PBEsol predicts that Al$_{3}$InB$_{2}$Sb$_{6}$ [P3m1] (remark: without LO-TO splitting) has a highest-frequency Γ mode without LO–TO splitting of 538 cm^-1.
r2SCAN predicts that Pb$_{2}$SrO$_{2}$I$_{2}$ [C2/m] (remark: doubtful: it includes the strain energy of another functional's geometry) has a heat of formation of -1.6 eV per atom.
HISS gives Gd3ScO [Pm-3m] (-2.4% biaxial strain in the (001) plane) (remark: not the ground state) a calculated bandgap energy of 0.0 eV.
HSE06 predicts that Pb$_{2}$Fe [P4$_{2}$/mnm] (remark: not the ground state) has a lowest zone-center optical phonon frequency (negative if imaginary) of -126.9 cm^-1.
SevenNet-0+D3(BJ) (machine-learned potential) predicts that SnLi$_{2}$F$_{6}$ [P$\bar{3}$1m] has a V/N of 11 A^3/atom.
TPSSh gives InAsO$_{4}$ [Cmmm] a calculated smallest direct gap of 1.218 eV.
r2SCAN gives WAl$_{2}$O$_{6}$ [P$\bar{3}$1m] (biaxial ε$_{∥}$ = -2.4%, (0001) plane) a V/N of 9 A^3/atom.
LAK gives CrGe$_{2}$ [P6$_{2}$22] a calculated bandgap energy of 0.6 eV.
PBEsol+D3(BJ) predicts that GaSeCl [P2$_{1}$/m] has a heat of formation of -0.8 eV per atom.
r2SCAN predicts that Zn$_{2}$CaPI$_{3}$ [Pm] (remark: without LO-TO splitting) has a highest-frequency Γ mode without LO–TO splitting of 378 cm^-1.
PET-OMAD-S (machine-learned potential) gives wurtz-stannite CdAg$_{2}$SiS$_{4}$ a V/N of 22 A^3/atom.
r2SCAN predicts that Ta$_{5}$TiC$_{6}$ [P$\bar{3}$m1] has a heat of formation of -0.8 eV per atom.
r2SCAN predicts that AuBa$_{2}$P [Fm$\bar{3}$m] (biaxial ε$_{∥}$ = +1.5%, (111) plane) has a calculated smallest direct gap of 1.153 eV.
SOGGA gives CuAg$_{2}$KO$_{2}$ [I4/mmm] a calculated bandgap energy of 0.0 eV.
PBEsol predicts that TiSi$_{2}$C$_{3}$ [P3m1] (at p = 10 GPa) has a calculated bandgap energy of 1.2 eV.
MACE-MPA-0 (machine-learned potential) gives BeMg3Te4 [I-42m] a lowest zone-center optical phonon frequency (negative if imaginary) of 60.71 cm^-1.
SevenNet-l3i5+D3(BJ) (machine-learned potential) predicts that PN$_{2}$F$_{5}$ [P1] (remark: doubtful: it relaxed to a cell whose proportions differ from the given one's by over 8%) has a lowest zone-center optical phonon frequency (negative if imaginary) of 28.66 cm^-1.
PBEsol gives Li$_{2}$RbCsS$_{2}$ [P4mm] an elastic stiffness c13 of 15.63 GPa, an elastic stiffness c33 of 28.99 GPa, an elastic stiffness c44 of 12.42 GPa, a ν$_{VRH}$ of 0.235, a polycrystalline longitudinal sound velocity of 3.556 km s⁻¹ and a polycrystalline transverse sound velocity of 2.092 km s⁻¹.
vdW-DF2 gives ZnHg$_{2}$Cd$_{2}$Te$_{5}$ [Cm] a heat of formation of -0.3 eV per atom.
PET-OMAD-S (machine-learned potential) predicts that GaCu$_{2}$BaS$_{4}$ [I$\bar{4}$2m] has a bulk modulus K of 64 GPa.
PBEsol predicts that Ga$_{2}$InB$_{2}$As$_{5}$ [Imm2] has a heat of formation of 0.0 eV per atom.
HSE06 predicts that Co$_{3}$Ta$_{4}$ [P6/mmm] has a density of states N(E) averaged over approximately E$_{F}$ ± 0.2 eV of 0.612 states/eV per atom.
r²SCAN+D3(BJ)-ATM gives Zn2Sb2O7 [C2/m] a conduction-band effective mass of 0.29 mₑ.
PET-OMat-S (machine-learned potential) gives Ga$_{3}$La$_{2}$Mg [P4/mmm] a heat of formation of -0.4 eV per atom.